A Ga atom (bonded to 4 O; 3.47 Å from the defect) at interstitial H (charge -1; as H on metal; nearest metals Ga at 1.7 Å, Ga at 2.0 Å, Zn at 2.9 Å, Ga at 2.9 Å and Ga at 3.4 Å) in low-density amorphous InGaZnO4 (5.53 g/cm³) was studied in LAK on r2SCAN geometries (remark: such values missed their lab check; a learned potential made the glass; usually not the lowest form at this charge; includes a lasting rearrangement of the glass), where its ⁷¹Ga quadrupole coupling C_Q (eQV_zz/h) equals 8.6 MHz.